Computed values

- C7 Pt1 Si4 V20 (102) surface in Cmm2, orthorhombic: r2SCAN surface energy per unit area 2.60 J m⁻²
- Cr3 N1 Ta3 (311) surface in Fd-3m, cubic: r²SCAN+rVV10 surface energy per unit area 3.44 J m⁻²
- Ge1 Mo7 W24 (331) surface in Fm-3m, cubic: r2SCAN surface energy per unit area 3.46 J m⁻²
- Si3 Tc5 (112) surface in I4/mcm, tetragonal: PBEsol surface energy per unit area 2.47 J m⁻²
- Ce1 Cu4 Ga1 (010) surface in Cmmm, orthorhombic: r2SCAN surface energy per unit area 1.19 J m⁻²
- Mo4 V3 W4 (710) surface in C2/m, monoclinic: r2SCAN surface energy per unit area 3.36 J m⁻²
- ordered ZnSiSb₀.₅As₁.₅ (001) surface in C2, monoclinic: r²SCAN+rVV10 surface energy per unit area 0.81 J m⁻²
- Au1 O4 Ra2 Sc1 (001) surface in P4/mmm, tetragonal: r2SCAN (remark: may be polar) surface energy per unit area 1.34 J m⁻²
- ordered Hf₀.₅Zr₀.₅ (11-20) surface in P-6m2, hexagonal: r2SCAN surface energy per unit area 1.87 J m⁻²
- Al4 Li3 Ni2 (0001) surface in P-3m1, trigonal, spin polarization neglected: r2SCAN surface energy per unit area 0.81 J m⁻²
- Ag1 Au1 Se4 (10-2) surface in P2₁/m, monoclinic: r2SCAN surface energy per unit area 0.26 J m⁻²
- Cu3 O5 Sr2 (111) surface in Cmmm, orthorhombic: r2SCAN surface energy per unit area 0.98 J m⁻²